First-principles data

We ran r2SCAN on a (10-10)-oriented Nb6FeAs2 surface in P-62m (18.3 Å thick) and found that its mean NN distance is 2.578 angstrom, its film thickness measured between the outermost atomic centers is 16.51 angstrom and its shortest nearest-neighbor distance is 2.352 angstrom.
When a (010)-oriented Zr2RhAu6 surface in C2/m (3.8 Å thick) is calculated with r2SCAN, the mean NN distance is 2.659 angstrom, the film thickness measured between the outermost atomic centers is 2.640 angstrom and the shortest nearest-neighbor distance is 2.427 angstrom.
When the (10-11) surface of RhPd4 in R-3m (4.7 Å film) is calculated with r2SCAN, the mean NN distance is 2.613 angstrom, the film thickness measured between the outermost atomic centers is 3.765 angstrom and the shortest nearest-neighbor distance is 2.548 angstrom.
We ran PBEsol on a (110) film of CdO (about 11 Å thick, with Zn for the outermost Cd) and found that its mean NN distance is 2.095 angstrom, its thickness between the outermost atoms is 8.492 angstrom and its nearest-neighbour separation between a substitutional atom and the host film is 1.965 angstrom.
We ran r2SCAN on a (100)-oriented In10Sn4Bi surface in I4/m (11.2 Å thick) and found that its mean NN distance is 2.993 angstrom, its film thickness measured between the outermost atomic centers is 9.318 angstrom and its shortest nearest-neighbor distance is 2.963 angstrom.
We ran PBEsol on a thin film exposing the (100) face of Sc2Se (around 7 angstroms thick, outermost scandium swapped out for lutetium) and found that its mean NN distance is 2.704 angstrom, its thickness between the outermost atoms is 6.233 angstrom and its nearest-neighbour separation between a substitutional atom and the host film is 2.794 angstrom.
When a (110)-oriented Sc2PdAg surface in P4/mmm (14.1 Å thick) is calculated with r2SCAN, the mean NN distance is 2.800 angstrom, the film thickness measured between the outermost atomic centers is 11.84 angstrom and the shortest nearest-neighbor distance is 2.670 angstrom.
We ran r2SCAN on a (110)-oriented HfZrCoNi surface in Amm2 (7.6 Å thick) and found that its mean NN distance is 2.543 angstrom, its film thickness measured between the outermost atomic centers is 6.085 angstrom and its shortest nearest-neighbor distance is 2.459 angstrom.
We ran r2SCAN on a (010)-oriented Ti3V2C5 surface in C2/m (4.2 Å thick) and found that its mean NN distance is 2.041 angstrom, its film thickness measured between the outermost atomic centers is 2.157 angstrom and its shortest nearest-neighbor distance is 1.971 angstrom.
We ran HSE06 on a (11-20)-oriented ordered In1.5Al0.5O3 surface in P-6m2 (3.4 Å thick) and found that its mean NN distance is 1.926 angstrom, its film thickness measured between the outermost atomic centers is 2.118 angstrom and its shortest nearest-neighbor distance is 1.727 angstrom.
We ran r2SCAN on a (110)-oriented NiB surface in I41/amd (5.2 Å thick) and found that its mean NN distance is 1.917 angstrom, its film thickness measured between the outermost atomic centers is 4.029 angstrom and its shortest nearest-neighbor distance is 1.750 angstrom.
We ran r2SCAN on a (100)-oriented BaCuAlSi2 surface in I-4m2 (8.7 Å thick) and found that its mean NN distance is 2.633 angstrom, its film thickness measured between the outermost atomic centers is 7.022 angstrom and its shortest nearest-neighbor distance is 2.420 angstrom.